Simulation summary

We ran PBEsol+DMFT on the (100) surface of HfMn4As2 (No. 136) (3.5 Å slab) and found that its largest long-lived d-shell local moment in the paramagnetic state is 3.624 μB and its maximum short-time (τ = 0) d-shell moment is 3.760 μB.

We ran PBEsol+DMFT on W on the Hf site (W_Hf) (site 3 of 3) in Hf6VCN6 (No. 139) (x_W = 8.33%) and found that its largest long-lived d-shell local moment in the paramagnetic state is 0.748 μB and its maximum short-time (τ = 0) d-shell moment is 1.934 μB.

We ran PBEsol+DMFT on RuCoNi2Al4 (P4/mmm) and found that its largest long-lived d-shell local moment in the paramagnetic state is 0.353 μB and its maximum short-time (τ = 0) d-shell moment is 1.351 μB.

When Cs3MnO3 (No. 1) is calculated with PBEsol+DMFT, the largest long-lived d-shell local moment in the paramagnetic state is 3.842 μB and the maximum short-time (τ = 0) d-shell moment is 3.936 μB.

We ran PBEsol+DMFT on Ta7NbC4 (P3m1) and found that its largest long-lived d-shell local moment in the paramagnetic state is 0.012 μB and its maximum short-time (τ = 0) d-shell moment is 1.679 μB.

When Ge2MnSe4 (R-3m) is calculated with PBEsol+DMFT, the largest long-lived d-shell local moment in the paramagnetic state is 3.874 μB and the maximum short-time (τ = 0) d-shell moment is 4.004 μB.

We ran PBEsol+DMFT on Mo2CoNi (No. 139) and found that its largest long-lived d-shell local moment in the paramagnetic state is 0.487 μB and its maximum short-time (τ = 0) d-shell moment is 1.760 μB.

We ran PBEsol+DMFT on Ni on the Fe site (Ni_Fe) in Nb2FeB2 (No. 127) (substituted fraction x = 1/6) and found that its largest long-lived d-shell local moment in the paramagnetic state is 1.477 μB and its maximum short-time (τ = 0) d-shell moment is 2.125 μB.

When Cr3Co (Immm) is calculated with PBEsol+DMFT, the largest long-lived d-shell local moment in the paramagnetic state is 0.618 μB, the maximum short-time (τ = 0) d-shell moment is 1.962 μB and the mass enhancement factor is 1.715.

When Fe on the Co site (Fe_Co) (site 1 of 2) in Ti3TaCo8 (No. 115) (x_Fe = 12.5%) is calculated with PBEsol+DMFT, the largest long-lived d-shell local moment in the paramagnetic state is 0.697 μB and the maximum short-time (τ = 0) d-shell moment is 1.905 μB.

We ran PBEsol+DMFT on Y2MnZrS6 (No. 146) and found that its largest long-lived d-shell local moment in the paramagnetic state is 4.742 μB and its maximum short-time (τ = 0) d-shell moment is 4.770 μB.

We ran PBEsol+DMFT on SrCu7O12 (Im-3) and found that its largest long-lived d-shell local moment in the paramagnetic state is 0.131 μB and its maximum short-time (τ = 0) d-shell moment is 0.981 μB.